compound & case & theory & remark & result \\
\hline
the product complex of the gas-phase ligand exchange WO2Cl2 + Al(C2H5)3 → WO2(C2H5)Cl + Al(C2H5)2Cl & singlet & ωB97X-D3(BJ) & - & r_Al–Cl (bond formed during the reaction) 2.29 Å; Al-Cl Mayer bond order (bond formed by the reaction) 0.63 \\
gallium mononitride (GaN) & B–vacancy complex (BGa–VGa), net spin 2 μB at charge +1 and 3 μB at charge 0 & HISS & the same atoms are lower as another defect; may be a broken-symmetry spin state; the spin is unsure; the carrier's state changes on the way, so the curve is extrapolated; the carrier changes its orbital on the way; from an extrapolated curve; such barriers missed their lab check, and real ones can be far lower & classical barrier to electron trapping by the defect in charge state +1, from configuration-coordinate curves 1.73 eV \\